First-principles data

Within r2SCAN meta-GGA, Sb on Si's site with added H near the interface of nitrided SiO2 on the polar faces of 4H-SiC (3.1 Å into the 4H-SiC from interface 1, the Si face, (0001), of 4H-SiC against nitrided SiO2) (remark: one site in one model; a metastable level in HSE06; its depth differs with its charge; the same calculation in HSE06 missed its lab check) is found to have a thermodynamic transition level ε(+2/+1) relative to the 4H-SiC valence band maximum of 0.64 eV and a thermodynamic transition level ε(+1/0) relative to the 4H-SiC valence band maximum of 0.65 eV.